Simulation summary

compound; space group; system; functional; remark; result
thortveitite-type In2Ge2O7; C2/m; C substituting for O (site 2 of 3), 14.3% C; HSE06; -; "lattice parameter a 6.926 angstrom; unit-cell edge length b 9.481 angstrom; cell parameter along the c axis 4.727 angstrom; ⟨dNN⟩ at the dopant site 1.517 angstrom; change in average atomic volume 6.993 %"
AsITe; C2/m; neutral missing arsenic atom (v_As), 36-atom cell; r2SCAN+D3(BJ); doubtful: the moment doesn't fit the electron count, so bands are partly filled on this k-mesh; "net magnetic moment of the simulation cell (spin only) 0.779 μ_B; maximum local spin moment 0.317 μ_B"